- zinc-blende InP, In_P, charge +3, spin 1/2, about Cs symmetry, nucleus: In with 3 P at 2.49 to 2.56 Å and 1 In at 2.87 Å, 2.87 Å from the atom with the most spin, mean of 2 alike: HSE06 hybrid DFT (remark: this charge is never the stable one; the isotropic part lacks core polarization) ¹¹⁵In isotropic hyperfine constant 168 MHz, b(¹¹⁵In) (A∥ = a + 2b) 68.8 MHz
- cubic In2O3, As_O, charge +2, spin 1/2, about C1 symmetry, nucleus: In with 5 O at 2.08 to 2.22 Å and 1 As at 2.70 Å, 2.7 Å from the atom with the most spin: PBEsol on HSE06 geometries (remark: this charge is never the stable one; the isotropic part lacks core polarization) ¹¹⁵In isotropic hyperfine constant 53.8 MHz, b(¹¹⁵In) (A∥ = a + 2b) 12.3 MHz